Computed values

| Crystal | Space group | Case | Method | Margin from the conduction edge up to the lowest empty d level by G0W0 from HSE06 [eV] |
|---|---|---|---|---|
| VSbO4 (vanadium antimonate) | I41md | start: HSE06 | spin-polarised G0W0 from HSE06 | 1.14 |